| crystal | system | functional | remark | result |
|---|---|---|---|---|
| dissociation of adsorbed N<sub>2</sub>H<sub>4</sub> into 2 adsorbed NH<sub>2</sub> on Mo(110) with 12.5 preadsorbed CO per nm² | surface cell area 1.12 nm² | rev-vdW-DF2 | this method missed its lab check on clean surfaces' barriers | intrinsic activation energy of the surface step, from the adsorbed reactant 1.32 eV; E<sub>TS</sub> − E(separately adsorbed products) 2.75 eV; TS energy shift, covered minus clean surface, gas-referenced 1.11 eV |
| elementary step NH<sub>3</sub>* → NH<sub>2</sub>* + H* on C<sub>2</sub>H<sub>5</sub>-covered Ru(0001) with 3.9 preadsorbed C<sub>2</sub>H<sub>5</sub> per nm² | surface cell area 1.02 nm² | rev-vdW-DF2 | this method missed its lab check on clean surfaces' barriers | intrinsic activation energy of the surface step, from the adsorbed reactant 1.29 eV; E<sub>TS</sub> − E(separately adsorbed products) 1.56 eV; TS energy vs. gas-phase reactant 0.57 eV; TS energy shift, covered minus clean surface, gas-referenced 0.54 eV |
| scission of surface-bound CF<sub>3</sub>C(O)CC(CF)O into surface-bound CF<sub>3</sub>C(O)CCO and CF on Rh(100) | - | r²SCAN+rVV10//rev-vdW-DF2 | the same calculation in rev-vdW-DF2 missed its lab check | intrinsic activation energy of the surface step, from the adsorbed reactant 0.91 eV |
| reaction CoCp(CO)2* → Co(CO)2* + (Cp)* on Si-terminated CoSi2(111) precovered with 3.4 (Cp) per nm² | surface cell area 1.49 nm² | RPBE//rev-vdW-DF2 | the barrier may be far too high, as the path may not begin at the reactant's lowest pose; the layer rearranges into a higher form than its reference, and a lower one may exist; the search may have missed a lower arrangement of the layer; DFT didn't follow the whole path; the reactant is unbound in this method, so this means little | intrinsic activation energy of the surface step, from the adsorbed reactant 2.83 eV |
| dissociation of adsorbed AlHCl into adsorbed AlCl and H on the Al/Ru-terminated RuAl(110) surface | - | r²SCAN+rVV10//rev-vdW-DF2 | the same calculation in rev-vdW-DF2 missed its lab check; the slab's lower magnetic state isn't used; the top lies below the separated reactants or products | intrinsic activation energy of the surface step, from the adsorbed reactant 0.04 eV |
| reaction Ti(N(CH3)2)3(Cp)* → Ti(N(CH3)2)2(Cp)* + N(CH3)2* on Si-terminated C54-TiSi2(111) precovered with 2.8 (Cp) per nm² | surface cell area 1.82 nm² | r²SCAN+rVV10//rev-vdW-DF2 | the same calculation in rev-vdW-DF2 missed its lab check on clean surfaces' barriers | intrinsic activation energy of the surface step, from the adsorbed reactant 1.36 eV; TS energy vs. gas-phase reactant 0.59 eV |
| reaction Ir(MeCp)(cod)* → Ir(cod)* + (MeCp)* on Ir(111) precovered with 5.6 CO per nm² | 1.61 nm² cell, cod: 1,5-cyclooctadiene | optB88-vdW//rev-vdW-DF2 | the same calculation in rev-vdW-DF2 missed its lab check on clean surfaces' barriers; DFT didn't follow the whole path | intrinsic activation energy of the surface step, from the adsorbed reactant 1.20 eV; TS energy vs. gas-phase reactant -0.16 eV |
| elementary step Al(CH<sub>3</sub>)F<sub>2</sub>* + * → Al(CH<sub>3</sub>)F* + F* on NiAl(100) with Al termination | - | optB88-vdW//rev-vdW-DF2 | the same calculation in rev-vdW-DF2 missed its lab check | intrinsic activation energy of the surface step, from the adsorbed reactant 0.40 eV; TS energy vs. gas-phase reactant -2.19 eV |
| reaction Cu(Cp)* → Cu(cyclo[CCHCHCHCH])* + H* on Al/Cu-terminated θ-CuAl2(101) | - | rev-vdW-DF2 | this method missed its lab check | intrinsic activation energy of the surface step, from the adsorbed reactant 1.43 eV |
| surface reaction W(cyclo[CCHCHCHCHCH])_ads → W_ads + cyclo[CCHCHCHCHCH]_ads on W(110) | - | r²SCAN+rVV10//rev-vdW-DF2 | the same calculation in rev-vdW-DF2 missed its lab check; an adsorbate's ring lies on the surface, and has nearly left its metal | intrinsic activation energy of the surface step, from the adsorbed reactant 0.92 eV |